a C vacancy near the interface of SiO2 on 4H-SiC(11-20), 0.8 Å into the 4H-SiC from interface 2, at a site bonded to 1 O + 3 Si; r2SCAN meta-GGA (remark: one site in one model; shallow levels aren't counted; the defect moves or rebonds away from this site; includes a wider rearrangement of the stack); stable charge state at the CBM of 4H-SiC: 0.00 e